DFT results

According to r2SCAN+U, NiV₂O₆ in P2₁/c has a D_calc of 4.65 g/cm^3 and an energy relative to competing phases of 29 meV atom⁻¹.
According to HSE06+D3, AgBeAuGeTe₄ in I-4 has a theoretical band gap of 0.87 eV.